[DFT (PBEsol)] Co6Rh [#12], biaxially strained by +1% in the (001) plane: V/N = 11 Å³ per atom